1. RhCl₂* dissociation to RhCl* + Cl* on Si/Rh(111) with 15.9 Si atoms/nm², slab area 1.01 × 10⁻¹⁴ cm² per cell: harmonic transition-state theory on rev-vdW-DF2 (remark: this method missed its lab check on clean surfaces' barriers; a bond is so stretched that an adsorbate may be little more than its pieces) log10 of the forward rate constant in s⁻¹ (200 °C) 9.2, log10 of the forward rate constant in s⁻¹ (300 °C) 9.8, log10 of the forward rate constant in s⁻¹ (400 °C) 10.2
2. surface step CH₃C(O)CHC(CH₂)O* + O* → CH₂C(O)CHC(CH₂)O* + OH* on the (10-11) face of ruthenium: harmonic transition-state theory on rev-vdW-DF2 (remark: this method missed its lab check on barriers) log10 of the forward rate constant in s⁻¹ (200 °C, per site at unit coverages) 3.3, log10 of the forward rate constant in s⁻¹ (300 °C, per site at unit coverages) 4.9, log10 of the forward rate constant in s⁻¹ (400 °C, per site at unit coverages) 6.1, log10 of the backward rate constant in s⁻¹ (300 °C, per site at unit coverages) 5.8
3. the reaction SiCl2N(C(CH3)(NCH(CH3)2))(CH(CH3)2)* → iPr-amd* + SiCl2* on Co/Si-terminated CoSi(100), iPr-amd: N,N'-diisopropylacetamidinate: harmonic transition-state theory on r2SCAN+rVV10//rev-vdW-DF2 (remark: the same calculation in rev-vdW-DF2 missed its lab check on barriers; the slab's lower magnetic state isn't used) log10 of the forward rate constant in s⁻¹ (200 °C) 10.5, log10 of the forward rate constant in s⁻¹ (300 °C) 11.0, log10 of the forward rate constant in s⁻¹ (400 °C) 11.3, log10 of the backward rate constant in s⁻¹ (300 °C, per site at unit coverages) 7.5
4. reaction SiOH* → OH* + Si* on Mo/Si-terminated tetragonal MoSi2(110): harmonic transition-state theory on rev-vdW-DF2 (remark: this method missed its lab check on barriers; the barrier may be too low, as DFT didn't follow the whole path) log10 of the forward rate constant in s⁻¹ (200 °C) 4.8, log10 of the forward rate constant in s⁻¹ (300 °C) 6.2, log10 of the forward rate constant in s⁻¹ (400 °C) 7.1, log10 of the backward rate constant in s⁻¹ (300 °C, per site at unit coverages) 7.0
5. the reaction CH3C(O)CHO* → CH3C(O)CO* + H* on Cu(111): harmonic transition-state theory on rev-vdW-DF2 (remark: this method missed its lab check on barriers) log10 of the forward rate constant in s⁻¹ (200 °C) 4.4, log10 of the forward rate constant in s⁻¹ (300 °C) 6.1, log10 of the forward rate constant in s⁻¹ (400 °C) 7.3, log10 of the backward rate constant in s⁻¹ (300 °C, per site at unit coverages) 8.8, log10 of the reaction probability per collision from the gas (300 °C) -3.1
6. reaction cyclo[C(CH₂CH₃)(SiCl₂)CHCHCHCH]* → cyclo[C(CH₂CH₃)(SiCl)CHCHCHCH]* + Cl* on Si-terminated NiSi₂(111): harmonic transition-state theory on optB88-vdW//rev-vdW-DF2 (remark: the same calculation in rev-vdW-DF2 missed its lab check on barriers) log10 of the forward rate constant in s⁻¹ (200 °C) 4.1, log10 of the forward rate constant in s⁻¹ (300 °C) 5.6, log10 of the forward rate constant in s⁻¹ (400 °C) 6.7, log10 of the backward rate constant in s⁻¹ (300 °C, per site at unit coverages) 2.4
7. the reaction CH3NC(CH3)O* + O* → CH3C(O)NCH2* + OH* on Ir(111): harmonic transition-state theory on RPBE//rev-vdW-DF2 log10 of the forward rate constant in s⁻¹ (200 °C, per site at unit coverages) -5.0, log10 of the forward rate constant in s⁻¹ (300 °C, per site at unit coverages) -2.0, log10 of the forward rate constant in s⁻¹ (400 °C, per site at unit coverages) 0.1, log10 of the backward rate constant in s⁻¹ (300 °C, per site at unit coverages) 1.8
8. loss of one F atom from adsorbed RuF₄ to the surface, forming RuF₃* and F*, on Al-terminated RuAl(100): harmonic transition-state theory on RPBE//rev-vdW-DF2 (remark: further bonds break past the saddle) log10 of the forward rate constant in s⁻¹ (200 °C) 8.8, log10 of the forward rate constant in s⁻¹ (300 °C) 9.6, log10 of the forward rate constant in s⁻¹ (400 °C) 10.2, log10 of the backward rate constant in s⁻¹ (300 °C, per site at unit coverages) 7.4
9. reaction TiCpCl2* → TiCpCl* + Cl* on Si-terminated C49-TiSi2(021) (axes a < c < b): harmonic transition-state theory on optB88-vdW//rev-vdW-DF2 (remark: the same calculation in rev-vdW-DF2 missed its lab check on barriers; the surface itself rearranges; a much lower path may exist) log10 of the forward rate constant in s⁻¹ (200 °C) 1.4, log10 of the forward rate constant in s⁻¹ (300 °C) 3.5, log10 of the forward rate constant in s⁻¹ (400 °C) 5.0, log10 of the backward rate constant in s⁻¹ (300 °C, per site at unit coverages) 3.4
10. the reaction MoBr* + H* → Mo* + HBr* on Mo(111): harmonic transition-state theory on RPBE//rev-vdW-DF2 (remark: probably too high; no saddle, and the path may rise further) log10 of the forward rate constant in s⁻¹ (200 °C, per site at unit coverages) -12.8, log10 of the forward rate constant in s⁻¹ (300 °C, per site at unit coverages) -8.1, log10 of the forward rate constant in s⁻¹ (400 °C, per site at unit coverages) -4.7
11. reaction C₂H₆(a) → C₂H₅(a) + H(a) on RhSi(011) in the MnP structure with Si termination (axes b < a < c): harmonic transition-state theory on RPBE//rev-vdW-DF2 (remark: the reactant is unbound in this method, so this means little) log10 of the forward rate constant in s⁻¹ (200 °C) -1.7, log10 of the forward rate constant in s⁻¹ (300 °C) 0.6, log10 of the forward rate constant in s⁻¹ (400 °C) 2.2
12. the reaction Ti(N(CH3)2)4* → Ti(CH3NCH2)(N(CH3)2)3* + H* on Al-terminated γ-TiAl(110): harmonic transition-state theory on optB88-vdW//rev-vdW-DF2 (remark: the same calculation in rev-vdW-DF2 missed its lab check on barriers; DFT didn't follow the whole path) log10 of the forward rate constant in s⁻¹ (200 °C) 1.3, log10 of the forward rate constant in s⁻¹ (300 °C) 3.3, log10 of the forward rate constant in s⁻¹ (400 °C) 4.8, log10 of the backward rate constant in s⁻¹ (300 °C, per site at unit coverages) 1.4, log10 of the reaction probability per collision from the gas (300 °C) -4.8
13. SiCl₂I* → SiCl₂* + I* step on the Si-terminated PtSi(011) slab (axes b < a < c): harmonic transition-state theory on optB88-vdW//rev-vdW-DF2 (remark: the same calculation in rev-vdW-DF2 missed its lab check on barriers) log10 of the forward rate constant in s⁻¹ (200 °C) 10.8, log10 of the forward rate constant in s⁻¹ (300 °C) 11.1, log10 of the forward rate constant in s⁻¹ (400 °C) 11.3, log10 of the backward rate constant in s⁻¹ (300 °C, per site at unit coverages) 7.5
14. the reaction CH2CCCHCHC* → CHCCCHCHC* + H* on Ni/Si-terminated NiSi(111): harmonic transition-state theory on rev-vdW-DF2 (remark: this method missed its lab check on barriers) log10 of the forward rate constant in s⁻¹ (200 °C) -1.1, log10 of the forward rate constant in s⁻¹ (300 °C) 1.4, log10 of the forward rate constant in s⁻¹ (400 °C) 3.2, log10 of the backward rate constant in s⁻¹ (300 °C, per site at unit coverages) 1.3
15. dissociation of adsorbed SiClF₂ into adsorbed SiF₂ and an adsorbed Cl atom on Ni-terminated δ-Ni₂Si(100) (axes b < a < c): harmonic transition-state theory on r2SCAN+rVV10//rev-vdW-DF2 (remark: the same calculation in rev-vdW-DF2 missed its lab check on barriers) log10 of the forward rate constant in s⁻¹ (200 °C) 8.1, log10 of the forward rate constant in s⁻¹ (300 °C) 9.0, log10 of the forward rate constant in s⁻¹ (400 °C) 9.5, log10 of the backward rate constant in s⁻¹ (300 °C, per site at unit coverages) 9.1
16. loss of one H atom from adsorbed SiHF₃ to the surface, forming SiF₃* and H*, on Si-terminated TaSi₂(10-12): harmonic transition-state theory on optB88-vdW//rev-vdW-DF2 (remark: the same calculation in rev-vdW-DF2 missed its lab check on barriers; no saddle, as the path falls straight to the products) log10 of the forward rate constant in s⁻¹ (200 °C) 11.1, log10 of the forward rate constant in s⁻¹ (300 °C) 11.2, log10 of the forward rate constant in s⁻¹ (400 °C) 11.3, log10 of the backward rate constant in s⁻¹ (300 °C, per site at unit coverages) 6.9, log10 of the reaction probability per collision from the gas (300 °C) -1.5
17. the reaction AlH2Br* → AlH2* + Br* on Al-terminated Al3Ta(110): harmonic transition-state theory on rev-vdW-DF2 (remark: this method missed its lab check on barriers) log10 of the forward rate constant in s⁻¹ (200 °C) 7.0, log10 of the forward rate constant in s⁻¹ (300 °C) 8.0, log10 of the forward rate constant in s⁻¹ (400 °C) 8.8, log10 of the backward rate constant in s⁻¹ (300 °C, per site at unit coverages) 11.2, log10 of the reaction probability per collision from the gas (300 °C) 0.0
18. AlI₂* → AlI* + I* on the Al-terminated θ-CuAl₂(001) surface: harmonic transition-state theory on rev-vdW-DF2 (remark: this method missed its lab check on barriers) log10 of the forward rate constant in s⁻¹ (200 °C) 9.8, log10 of the forward rate constant in s⁻¹ (300 °C) 10.3, log10 of the forward rate constant in s⁻¹ (400 °C) 10.6, log10 of the backward rate constant in s⁻¹ (300 °C, per site at unit coverages) 11.4
19. H₂O + Cl → HCl + OH reaction with all species adsorbed on Al/Ni-terminated NiAl(110): harmonic transition-state theory on optB88-vdW//rev-vdW-DF2 (remark: the same calculation in rev-vdW-DF2 missed its lab check on barriers; a lower minimum lies just before the saddle) log10 of the forward rate constant in s⁻¹ (200 °C, per site at unit coverages) 6.9, log10 of the forward rate constant in s⁻¹ (300 °C, per site at unit coverages) 8.1, log10 of the forward rate constant in s⁻¹ (400 °C, per site at unit coverages) 8.9
20. formation of cyclo[C(CH₃)CH₂CH₂CH₂CH]* and H* from cyclo[C(CH₃)CH₂CH₂CH₂CH₂]* on the Al₃Sc(111) facet with Al/Sc termination: harmonic transition-state theory on r2SCAN+rVV10//rev-vdW-DF2 (remark: the same calculation in rev-vdW-DF2 missed its lab check on barriers) log10 of the forward rate constant in s⁻¹ (200 °C) 8.4, log10 of the forward rate constant in s⁻¹ (300 °C) 9.3, log10 of the forward rate constant in s⁻¹ (400 °C) 10.0, log10 of the backward rate constant in s⁻¹ (300 °C, per site at unit coverages) 6.1
21. bromine transfer from adsorbed SiBr₂Cl to the Si-terminated TiSi(210) surface (b < c < a setting) to form adsorbed SiBrCl: harmonic transition-state theory on optB88-vdW//rev-vdW-DF2 (remark: the same calculation in rev-vdW-DF2 missed its lab check on barriers) log10 of the forward rate constant in s⁻¹ (200 °C) 12.0, log10 of the forward rate constant in s⁻¹ (300 °C) 12.1, log10 of the forward rate constant in s⁻¹ (400 °C) 12.2, log10 of the backward rate constant in s⁻¹ (300 °C, per site at unit coverages) 10.4
22. Al(CH₂CHCH₂)(CH₃)₂(ads) → Al(CH₃)₂(ads) + CH₂CHCH₂(ads) on mixed-terminated (Al/Ir) IrAl(110): harmonic transition-state theory on r2SCAN+rVV10//rev-vdW-DF2 (remark: the same calculation in rev-vdW-DF2 missed its lab check on barriers) log10 of the forward rate constant in s⁻¹ (200 °C) 9.1, log10 of the forward rate constant in s⁻¹ (300 °C) 9.8, log10 of the forward rate constant in s⁻¹ (400 °C) 10.3, log10 of the backward rate constant in s⁻¹ (300 °C, per site at unit coverages) 5.9, log10 of the reaction probability per collision from the gas (300 °C) 0.0
23. loss of one F atom from adsorbed Al(C₂H₅)₃F to the surface, forming Al(C₂H₅)₃* and F*, on Al-terminated Al₃Ti(110): harmonic transition-state theory on rev-vdW-DF2 (remark: this method missed its lab check on barriers; only an estimate, as no saddle converged; a reactant or product has no intact minimum) log10 of the forward rate constant in s⁻¹ (200 °C) 5.0, log10 of the forward rate constant in s⁻¹ (300 °C) 6.5, log10 of the forward rate constant in s⁻¹ (400 °C) 7.5
24. reaction CO2* → CO* + O* on Si-terminated CoSi2(111) precovered with 3.6 CO per nm², slab area 1.12 × 10⁻¹⁴ cm² per cell: harmonic transition-state theory on rev-vdW-DF2 (remark: this method missed its lab check on clean surfaces' barriers) log10 of the forward rate constant in s⁻¹ (200 °C) 5.4, log10 of the forward rate constant in s⁻¹ (300 °C) 6.9, log10 of the forward rate constant in s⁻¹ (400 °C) 8.0, log10 of the backward rate constant in s⁻¹ (300 °C, per site at unit coverages) 10.6
25. the reaction RhF2* → RhF* + F* on Al/Rh-terminated RhAl(110): harmonic transition-state theory on optB88-vdW//rev-vdW-DF2 (remark: the same calculation in rev-vdW-DF2 missed its lab check on barriers; further bonds break past the saddle) log10 of the forward rate constant in s⁻¹ (200 °C) 9.4, log10 of the forward rate constant in s⁻¹ (300 °C) 10.1, log10 of the forward rate constant in s⁻¹ (400 °C) 10.6, log10 of the backward rate constant in s⁻¹ (300 °C, per site at unit coverages) 10.0